First-principles data

crystal & space group & functional & E_VBM − E_VBM(opposite spin) [eV] & spin splitting between the conduction band edges [eV] \\
\hline
CaMn6SiO12 & I41/acd & r2SCAN+U & 1.22 & 1.78 \\
La6CoGe2S14 & P3 & r2SCAN & 0.03 & 0.81 \\